AlFe₂Sb (P4/mmm); r2SCAN+rVV10; site magnetic moment (max.): 1.88 μ_B; magnetization: 0.00 T; abs((N_↑ − N_↓)/(N_↑ + N_↓)) at EF: 0.00 %; energy by which FM order is favored over the best competing order: -48 meV per magnetic atom
Li₂O₂ (Immm); r2SCAN; theoretical density: 2.26 g/cm3; cohesion energy: 3.69 eV atom⁻¹; vs expt.: Li2O2 (P63/mmc): density = 2.36 g/cm³ (given as specific gravity)
cubic K2SiH6 (Fm-3m); r2SCAN; enthalpy of formation: -0.25 eV atom⁻¹
ZrC₂O₆ (Pbcn); r2SCAN+rVV10; magnetic moment: 0.00 μ_B/atom
TaHfN₃ (Pnma); r2SCANh; enthalpy of formation: -1.48 eV atom⁻¹
Fe₃Cs₅O₆ (P2₁2₁2₁); r2SCAN+U; calculated VBM–CBM gap: 2.57 eV
Ti₃MgN (Pm-3m); r2SCAN+DMFT at 600 K with a fixed double counting, paramagnetic; energy gap from paramagnetic DMFT: 0.0 eV; DMFT mass enhancement: 1.20; largest equal-time local moment ⟨m_z²⟩^(1/2) from dynamical mean-field theory (DMFT): 1.62 μ_B; largest PM-state long-lived site magnetic moment along one axis calculated with DMFT: 0.13 μ_B
Cu₃O₄ (P2₁/c); the learned potential PET-MAD, at its own relaxed structure and not DFT's; V0 (MLIP-relaxed structure): 10.11 Å^3/atom; formation energy ΔEf with structures relaxed and evaluated by a machine-learned interatomic potential: -0.686 eV atom⁻¹; formation energy with respect to competing phases, with relaxations and energies from the same ML interatomic potential: -67 meV atom⁻¹
PdTiO4 (Cmmm); HSE06; mean atomic volume: 10.3 Å^3/atom
Ta3SiBi2 (P1); r2SCAN+rVV10; enthalpy of formation: -0.23 eV atom⁻¹
SnZrGe₂ (Imma); r2SCAN; magnetic moment: 0.00 μ_B/atom
WBaF₈ (P-62m); r2SCAN; magnetic moment: 0.00 μ_B/atom